Computed values

Q: What does rev-vdW-DF2 give for the reaction CH2NCH* → CH2N* + CH* on Ru/Si-terminated CsCl-type RuSi(110) (remark: not checked against measurements)?
A: The reaction energy E_rxn, non-interacting separate adsorbates is -0.49 eV.

Task: estimate the r²SCAN+rVV10//rev-vdW-DF2 result for the reaction Ni(cyclo[CCHCHCHCH])* → Ni* + cyclo[CCHCHCHCH]* on Si-terminated NiSi2(111) (remark: this method puts whole depositions too far uphill).
Answer: reaction energy E_rxn, non-interacting separate adsorbates 0.27 eV

Q: What does RPBE//rev-vdW-DF2 give for the decomposition of surface-bound CH3NC(CH3)NCH2 to surface-bound CH3NC(CH3)NCH and hydrogen adatom on Ru(0001) (remark: not checked against measurements)?
A: The reaction energy E_rxn, non-interacting separate adsorbates is -0.11 eV.

Task: estimate the HSE06-D3(BJ)//r²SCAN+rVV10 result for the etch step F(g) → F (on its neighbour Si), with the surface's Si-Si parted (the first reaction of F• near the Ge-Si back bond of (*Si)2GeF2; once the site has reacted with 1 F2; Ge in place of the reacting Si atom) on Si(100)-(2×1), with one F on each dimer atom (1.18 nm² cell) (remark: not checked against measurements).
Answer: reaction energy referenced to the separated reactants -2.95 eV

Q: What does r²SCAN+rVV10//rev-vdW-DF2 give for the reaction HCO* → CH* + O* on Al/Ni-terminated NiAl(110) (remark: not checked against measurements)?
A: The reaction energy E_rxn, non-interacting separate adsorbates is -1.12 eV.

Q: What does RPBE//rev-vdW-DF2 give for *AlH2I → *AlH2 + *I on Al3Ta(110) (Al-terminated) (remark: this method puts whole depositions too far uphill)?
A: The reaction energy E_rxn, non-interacting separate adsorbates is 0.43 eV.

Task: estimate the optB88-vdW//rev-vdW-DF2 result for the reaction AlH(acac)* → AlH* + acac* on Al-terminated θ-CuAl2(001) (acac: acetylacetonate) (remark: this method puts whole depositions too far uphill; the surface itself rearranges).
Answer: reaction energy E_rxn, non-interacting separate adsorbates 0.35 eV

Task: estimate the optB88-vdW//rev-vdW-DF2 result for the reaction SiHCl* → SiH* + Cl* on Co(0001) (remark: not checked against measurements).
Answer: reaction energy E_rxn, non-interacting separate adsorbates -0.52 eV

Q: What does r²SCAN on r²SCAN+rVV10 geometries give for the reaction Si-H + NH3 → Si-NH2 + H2 of one molecule with one Si-H bond in a-SiCN:H with 21 at.% H (modeled as Si46N32C26H28) (lowest value found among bonds of this type) (remark: the same calculation in r2SCAN+rVV10 missed its lab check on reaction energies; the glass is a bond-switching model; this glass's gap and easiest reactions may be those of defects)?
A: The E(reacted glass) + E(gas-phase by-product) − E(pristine glass) − E(gas-phase reactant) is -0.71 eV.

Task: estimate the optB88-vdW//rev-vdW-DF2 result for MoNCl* + H* → MoN* + HCl* on the Mo/N-terminated β-Mo2N(001) surface (remark: this method puts whole depositions too far uphill).
Answer: reaction energy E_rxn, non-interacting separate adsorbates 2.56 eV

Q: What does optB88-vdW//rev-vdW-DF2 give for the reaction W(N(CH3)2)2* → W(CH3NCH2)(N(CH3)2)* + H* on W(110) (remark: this method puts whole depositions too far uphill)?
A: The reaction energy E_rxn, non-interacting separate adsorbates is -0.56 eV.

Task: estimate the RPBE//rev-vdW-DF2 result for the reaction Ta((CH3)3CN)(N(CH3)2)* → Ta((CH3)3CN)* + N(CH3)2* on Si-terminated TaSi2(10-12) (remark: this method puts whole depositions too far uphill).
Answer: reaction energy E_rxn, non-interacting separate adsorbates 0.60 eV

Q: What does RPBE//rev-vdW-DF2 give for the reaction Ni(acac)2* → Ni(acac)* + acac* on Ni/Si-terminated NiSi(111) (acac: acetylacetonate) (remark: this method puts whole depositions too far uphill; an adsorbed state has a lower form, perhaps behind a barrier)?
A: The reaction energy E_rxn, non-interacting separate adsorbates is -2.45 eV.

Q: What does rev-vdW-DF2//r²SCAN+rVV10 give for the etch step (*Ge)2(*SiH)GeH + F2(g) → (*Ge)(*SiH)GeHF + *GeF (F2 breaking the Ge-Ge back bond) on Si0.5Ge0.5(100)-(2×1), with one H on each dimer atom (1.22 nm² cell) (remark: not checked against measurements; one random arrangement of the alloy)?
A: The reaction energy referenced to the separated reactants is -5.34 eV.

Q: What does r²SCAN+rVV10//rev-vdW-DF2 give for the reaction Al(CH3CH(CH2)CH3)2(Cp)* → Al(CH3CH(CH2)CH3)2* + (Cp)* on Al/Rh-terminated RhAl(110) (remark: this method puts whole depositions too far uphill)?
A: The reaction energy E_rxn, non-interacting separate adsorbates is -0.27 eV.

Task: estimate the RPBE//rev-vdW-DF2 result for the reaction SiC* → C* + Si* on Si-terminated MnP-type RhSi(011) (axes b < a < c) (remark: not checked against measurements; the surface itself rearranges).
Answer: reaction energy E_rxn, non-interacting separate adsorbates -0.31 eV